DFT results

According to r2SCAN, europium thioaluminate (Fddd, no. 70) has a compression modulus of 45 GPa.
According to DD-r²SCANH with spin-orbit coupling, HfNF (P21/c) has a computed bandgap energy of 4.29 eV.